First-principles data

We ran rev-vdW-DF2 on a single Nb adatom on θ-TaN(0001) carrying a complete NH layer on the next N sites (remark: the same calculation in r2SCAN+rVV10 missed its lab check on metal adatoms; an idealized termination; one such structure, met by chance) and found that its adsorption energy from the free atom, once it has entered or rearranged the surface is -7.306 eV.

When an isolated Zr adatom on clean anatase TiO2(101) is calculated with r2SCAN+rVV10 (remark: this method missed its lab check on metal adatoms; one such structure, met by chance), the adsorption energy from the free atom, once it has entered or rearranged the surface is -7.691 eV.

We ran r2SCAN+rVV10 on an isolated Zr adatom on Au(111) (remark: this method missed its lab check on metal adatoms; one such structure, met by chance) and found that its adsorption energy from the free atom, once it has entered or rearranged the surface is -6.302 eV.

We ran r2SCAN+rVV10 on an isolated Hf adatom on Al(110) (remark: this method missed its lab check on metal adatoms; one such structure, met by chance) and found that its adsorption energy from the free atom, once it has entered or rearranged the surface is -6.988 eV.